We ran HSE on a defect pair of a carbon atom occupying a nitrogen lattice site and a titanium atom occupying an aluminum lattice site in w-AlN (charge -1, spin 1/2, about Cs symmetry, nucleus: Al with 1 C at 1.89 Å and 3 N at 1.90 to 1.91 Å, 3.14 Å from the atom with the most spin, mean of 2 alike) and found that its quadrupole coupling constant C_Q(²⁷Al) is -7.76 MHz, its asymmetry parameter η is 0.25, its spin-up minus spin-down electron count in the atom's Voronoi cell is 0.003 electrons, its atomic s spin population ρ_s (PAW sphere) is 0.001 electrons and its spin-up minus spin-down p occupation in the atom's PAW sphere is 0.001 electrons.
When a defect pair of a fluorine atom occupying an oxygen lattice site and a lanthanum atom occupying an aluminum lattice site in corundum (Al2O3) (charge 0, spin 1/2, about C1 symmetry, nucleus: Al with 5 O at 1.81 to 2.03 Å, with the most spin) is calculated with r²SCAN on HSE06 geometries (remark: this charge is never the stable one), the quadrupole coupling constant C_Q(²⁷Al) is -11.1 MHz and the spin-up minus spin-down electron count in the atom's Voronoi cell is 0.327 electrons.